{"formula": "O interstitial in amorphous In-Ga-Zn-O (In:Ga:Zn = 2:3:1)", "case": "at a site where it rests at charge 0 as a peroxide ion, with O bonded to Ga at 2.11 Å, In at 2.20 Å, In at 2.54 Å, and O bonded to Ga at 2.16 Å, In at 2.17 Å, In at 2.48 Å", "xc": "r²SCAN", "remark": "a learned potential made the glass; not checked against measurements, and a related check on crystals missed; a single hole may be bound too weakly; one site in one model; includes a lasting rearrangement of the glass; a lower form of another sort isn't counted", "effective correlation energy U [eV]": -0.70}
{"formula": "hole-induced peroxide defect (self-trapped holes, net charge +2) in amorphous In-Ga-Zn oxide of atomic ratio In:Ga:Zn = 1:4:1", "case": "on atoms within a few Å of an O site at the top of the valence band, originally bonded to Ga at 1.80 Å, In at 2.07 Å, Zn at 2.09 Å", "xc": "DD-PBE0", "remark": "a learned potential made the glass; not checked against measurements, and a related check on crystals missed; a single hole may be bound too weakly; one site in one model; includes a lasting rearrangement of the glass", "effective correlation energy U [eV]": -1.71}
{"formula": "N-doped amorphous In-Ga-O (one N_O, In:Ga = 1:5)", "case": "at an O site originally bonded to Ga at 1.87 Å, Ga at 1.89 Å, In at 2.13 Å", "xc": "HSE06", "remark": "a learned potential made the glass; not checked against measurements, and a related check on crystals missed; a single hole may be bound too weakly; one site in one model", "effective correlation energy U [eV]": -0.26}
{"formula": "an O vacancy near the interface of amorphous Al2O3 on amorphous In3GaZn2O8", "case": "3.2 Å into the amorphous Al2O3 from interface 2, at a site bonded to 3 Al", "xc": "r²SCAN", "remark": "one site in one model; a nearby site is lower; a lower state of another sort isn't counted; not converged with the cell's size; a lower structure may be missing; the same calculation in HSE06 missed its lab check", "effective correlation energy U (charge +1) [eV]": -1.12}